DFT results

[r²SCAN molecular dynamics] bare Pt(111), one impact of a neutral 4 eV Xe atom, incident at 45° from the normal, on a line that passes 1.61 Å from Pt at the top and 1.20 Å from Pt at the top, slab at 0 K, depths below the host's highest atom, negative above it (remark: one trajectory, not a mean): kinetic energy of the slab (at 136.8 fs) = 0.27 eV, kinetic energy of the slab (at 172.8 fs) = 0.54 eV, kinetic energy of the slab (at 244.8 fs) = 0.43 eV, kinetic energy of the slab (at 316.8 fs) = 0.51 eV, kinetic energy of the slab (at 388.8 fs) = 0.77 eV, kinetic energy of the slab (at 460.8 fs) = 0.41 eV
[r²SCAN molecular dynamics] initially bare Si(100), with buckled dimers (p(2×2)), after adding 13.5 F per nm², one impact of a neutral 50 eV Ar atom, incident at 75° from the normal, on a line that passes 1.42 Å from F 0.9 Å above the top and 1.69 Å from F 0.3 Å above the top, slab at 0 K, depths below the host's highest atom, negative above it (remark: one trajectory, not a mean): kinetic energy of the slab (at 149.1 fs) = 1.87 eV, kinetic energy of the slab (at 191.4 fs) = 2.31 eV
[r²SCAN molecular dynamics] (0001) plane of graphite, one impact of a neutral 36 eV Ar atom, incident at 90° to the surface plane, undeflected path 0.08 Å from one C and 1.36 Å from a second, both in the topmost layer, target temperature 0 K, depth increasing inward from the highest host atom (remark: one trajectory, not a mean): kinetic energy of the slab (at 1 fs) = 0.00 eV, kinetic energy of the slab (at 5.9 fs) = 0.00 eV, kinetic energy of the slab (at 10.9 fs) = 0.05 eV, kinetic energy of the slab (at 16.2 fs) = 1.11 eV, kinetic energy of the slab (at 21.7 fs) = 7.54 eV, kinetic energy of the slab (at 24.6 fs) = 12.64 eV
[r²SCAN molecular dynamics] uncovered W(110) substrate, one impact of a neutral 35 eV Ar atom, θ = 0° from the surface normal, impact parameter b = 0.87 Å (W, top layer) and 0.84 Å (W, depth 2.1 Å), T_slab = 0 K, depth = 0 at the topmost host atom, negative above (remark: one trajectory, not a mean): kinetic energy of the slab (at 128.1 fs) = 4.12 eV, kinetic energy of the slab (at 338.1 fs) = 3.55 eV
[r²SCAN molecular dynamics] single layer of MoS2, one impact of a neutral 5 eV Cl atom, incident along the normal, aimed at a point 0.1 Å from the highest Mo atom, on a line that passes 1.77 Å from S at the top and 1.80 Å from S at the top, slab at 0 K, depths below the host's highest atom, negative above it (remark: one trajectory, not a mean): kinetic energy of the slab (at 97.5 fs) = 1.49 eV, kinetic energy of the slab (at 116.5 fs) = 1.71 eV, kinetic energy of the slab (at 136 fs) = 1.80 eV, kinetic energy of the slab (at 156.6 fs) = 2.20 eV, kinetic energy of the slab (at 200.5 fs) = 1.85 eV
[r²SCAN molecular dynamics] uncovered Cu(111) substrate, one impact of a neutral 5 eV H atom, incident at 90° to the surface plane, undeflected path 0.71 Å from one Cu and 1.90 Å from a second, both in the topmost layer, target temperature 0 K, depth increasing inward from the highest host atom (remark: the total energy wasn't well conserved; one trajectory, not a mean; leaves out the loss to the electrons, which may be larger): kinetic energy of the slab (at 0.3 fs) = 0.00 eV, kinetic energy of the slab (at 2.2 fs) = 0.00 eV, kinetic energy of the slab (at 4 fs) = 0.00 eV, kinetic energy of the slab (at 5.8 fs) = 0.00 eV, kinetic energy of the slab (at 6.7 fs) = 0.03 eV, kinetic energy of the slab (at 8 fs) = 0.12 eV
[r²SCAN molecular dynamics] bare monoclinic HfO2(-111) slab, one impact of a neutral 50 eV Ne atom, incident along the normal, aimed at a point 0.1 Å from the highest Hf atom, on a line that passes 1.69 Å from O at the top and 0.10 Å from Hf 0.9 Å below the top, slab at 0 K, depths below the host's highest atom, negative above it (remark: the pseudopotentials make the closest collision's repulsion too high; one trajectory, not a mean): kinetic energy of the slab (at 19 fs) = 16.95 eV, kinetic energy of the slab (at 22.8 fs) = 16.43 eV, kinetic energy of the slab (at 26.5 fs) = 15.32 eV, kinetic energy of the slab (at 30.2 fs) = 14.37 eV, kinetic energy of the slab (at 72.2 fs) = 7.58 eV, kinetic energy of the slab (at 113.2 fs) = 5.52 eV
[r²SCAN molecular dynamics] rearranged form of amorphous SiO2 with F, one impact of a neutral 5 eV H atom, normal incidence, impact parameters 0.56 Å to F (1.4 Å deep) and 0.92 Å to Si (2.3 Å deep), slab at 0 K, depth measured from the topmost host atom, positive inward (remark: one trajectory, not a mean; a learned potential made the glass): kinetic energy of the slab (at 86.6 fs) = 0.55 eV
[r²SCAN molecular dynamics] uncovered Mo(110) substrate, one impact of a neutral 5 eV H atom, θ = 0° from the surface normal, impact parameter b = 0.87 Å (Mo, top layer) and 0.84 Å (Mo, depth 2.1 Å), T_slab = 0 K, depth = 0 at the topmost host atom, negative above (remark: the total energy wasn't well conserved; one trajectory, not a mean; leaves out the loss to the electrons, which may be larger): kinetic energy of the slab (at 0.3 fs) = 0.00 eV, kinetic energy of the slab (at 2.1 fs) = 0.00 eV, kinetic energy of the slab (at 3.8 fs) = 0.00 eV, kinetic energy of the slab (at 5.6 fs) = 0.01 eV, kinetic energy of the slab (at 5.9 fs) = 0.01 eV, kinetic energy of the slab (at 7.7 fs) = 0.08 eV
[r²SCAN molecular dynamics] GaN(0001), with three Cl for every four top Ga atoms, one impact of a neutral 25 eV Ne atom, normally incident, aimed 1.42 Å from Cl at height 1.8 Å and 0.16 Å from Ga at depth 0.1 Å, substrate temperature 0 K, depths relative to the highest substrate atom, negative above it (remark: one trajectory, not a mean): kinetic energy of the slab (at 0.8 fs) = 0.00 eV, kinetic energy of the slab (at 5 fs) = 0.00 eV, kinetic energy of the slab (at 9.3 fs) = 0.01 eV, kinetic energy of the slab (at 13.7 fs) = 0.26 eV, kinetic energy of the slab (at 18.5 fs) = 1.77 eV, kinetic energy of the slab (at 23.5 fs) = 3.42 eV
[r²SCAN molecular dynamics] bare Si0.5Ge0.5(100), with buckled dimers (p(2×2)), one impact of a neutral 25 eV Ar atom, incident along the normal, aimed at a point 0.1 Å from the highest Si atom, on a line that passes 0.10 Å from Si 0.9 Å below the top and 1.97 Å from Ge 3.1 Å below the top, slab at 0 K, depths below the host's highest atom, negative above it (remark: one trajectory, not a mean): kinetic energy of the slab (at 275.6 fs) = 6.27 eV, kinetic energy of the slab (at 443.5 fs) = 3.68 eV